bare amorphous HfO2, surface Hf atom (bonded to 5 O, and to O of the adsorbate; 1.9 Å below the adsorbate-free surface's top heavy atom) beside reacted MeOH (split into CH3O (on Hf) and H (on O)), coverage 0.84 per nm²; r2SCAN on r2SCAN+rVV10 geometries (remark: one small patch, and a learned potential made the glass; other products may be lower); Hf Bader charge (ground state) 2.59 e; final-state partial charge on Hf from Bader analysis, including the charge of the core hole 2.74 e